Calculated properties

TiBeSi [P-6m2]; r²SCAN; density 3.73 g/cm3; E_compound − E_competing phases 43 meV per atom; E_coh 4.93 eV/atom; D(EF) 0.21 per eV per atom
Ir6Ga2B [I4/m]; r²SCAN+rVV10; density 17.79 g/cm3; E_compound − E_competing phases 63 meV per atom; E_coh 6.64 eV/atom; D(EF) 0.56 per eV per atom
SrCs2O2 [Pbcn]; r²SCAN; density 4.79 g/cm3; E_coh 3.54 eV/atom
BeZnTe2 [I-42d]; r²SCAN; density 5.38 g/cm3; E_compound − E_competing phases 7 meV per atom; E_coh 2.96 eV/atom
BaNi7Al4Ti2O18 [P-1]; r²SCAN+U; density 5.33 g/cm3; E_compound − E_competing phases 54 meV per atom
Be4ZnTe5 [I-4]; r²SCAN; density 5.18 g/cm3; E_compound − E_competing phases 7 meV per atom; E_coh 3.28 eV/atom
SnBaS3 [Pnma]; r²SCAN; density 4.70 g/cm3; E_compound − E_competing phases 3 meV per atom; E_coh 4.16 eV/atom; vs expt.: SnBaS3 (monoclinic): density 4.14 g/cm³ (experimental)
hexagonal Ge2Sb2Te5 [P-3m1]; r²SCAN+D4; density 6.17 g/cm3; E_compound − E_competing phases 30 meV per atom; D(EF) 0.05 per eV per atom; vs expt.: density 6.35 g/cm³ (trigonal, single crystal, X-ray density)
SnZn2CsP3 [P42/mmc]; r²SCAN; density 4.62 g/cm3; E_compound − E_competing phases 38 meV per atom; E_coh 2.80 eV/atom
Sr2SiO4 [C2/c]; r²SCAN; density 4.32 g/cm3; E_compound − E_competing phases 56 meV per atom; E_coh 6.03 eV/atom; vs expt.: Sr2SiO4 (orthorhombic, Pnma): density 4.506 g/cm³
TbOCl [P4/nmm]; r²SCAN; density 6.86 g/cm3; E_compound − E_competing phases -138 meV per atom
Cu2MgSiSe2S2 [C2]; r²SCAN; density 4.13 g/cm3; E_compound − E_competing phases 22 meV per atom; E_coh 3.88 eV/atom
VO [Pbcm]; r²SCAN; density 5.74 g/cm3; E_compound − E_competing phases 46 meV per atom; E_coh 5.97 eV/atom; vs expt.: VO (cubic, Fm-3m): cohesive energy 6.1555 eV per atom (0 K); VO (rock-salt, Fm-3m): density 5.55 g/cm³ (298 K, highly defective lattice with vacancies, pyknometry)
Ga2Mg2CaP4 [R-3m]; r²SCAN; density 3.03 g/cm3; E_coh 3.43 eV/atom
hexagonal Sb2Te; r²SCAN; density 6.22 g/cm3; E_coh 2.52 eV/atom; D(EF) 0.047 per eV per atom
AuAgK2Te2 [C2/m]; r²SCAN; density 4.66 g/cm3; E_compound − E_competing phases 82 meV per atom; E_coh 2.78 eV/atom